First-principles data

Crystal & System & Method & Remark & Result \\
\hline
GaAlAs2 (space group P-4m2) in which Cd replaces 6.25% of the Ga atoms (6.8×10²⁰ cm⁻³) & ordered alloy, neutral dopants in a periodic supercell, undoped r2SCAN lattice parameters, without SOC & r2SCAN & not checked against measurements & dopant-induced VB edge shift (host-core reference) 0.107 eV; band-unfolding weight of the VBM state 92 %; Cd contribution to the valence band maximum 3.4 %; host-core-aligned shift of the conduction band minimum (CBM) with doping 0.072 eV; spectral weight retained by the conduction band edge 87 %; CBM weight on Cd 0.4 % \\
S-substituted In2O3 (Ia-3, 4.17% of the O sublattice, dopant concentration 1.9×10²¹ cm⁻³) & periodically repeated neutral dopants, lattice constants fixed at the undoped r2SCAN values, no SOC & r2SCAN & not checked against measurements & dopant-induced VB edge shift (host-core reference) 0.014 eV; band-unfolding weight of the VBM state 94 %; S contribution to the valence band maximum 8.8 %; host-core-aligned shift of the conduction band minimum (CBM) with doping 0.179 eV; spectral weight retained by the conduction band edge 95 %; CBM weight on S 2.5 % \\
cubic SrTiO3 (Pm-3m) doped with Sb on 3.7% of the Ti sites (6.2×10²⁰ cm⁻³) & periodically repeated neutral dopants, lattice constants fixed at the undoped r2SCAN values, no SOC & LAK on r2SCAN geometries & not checked against measurements; forms that distort the whole host were lower & dopant-induced VB edge shift (host-core reference) -0.048 eV; band-unfolding weight of the VBM state 100 %; Sb contribution to the valence band maximum 0.0 %; host-core-aligned shift of the conduction band minimum (CBM) with doping 0.062 eV; spectral weight retained by the conduction band edge 92 %; CBM weight on Sb 0.1 % \\
Zn2SnO4 (P4122) with a 6.25% Ge fraction on the Sn sublattice (7.7×10²⁰ cm⁻³) & periodically repeated neutral dopants, lattice constants fixed at the undoped r2SCAN values, no SOC & TASK on r2SCAN geometries & not checked against measurements & dopant-induced VB edge shift (host-core reference) 0.005 eV; band-unfolding weight of the VBM state 99 %; Ge contribution to the valence band maximum 0.0 %; host-core-aligned shift of the conduction band minimum (CBM) with doping -0.002 eV; spectral weight retained by the conduction band edge 100 %; CBM weight on Ge 1.5 % \\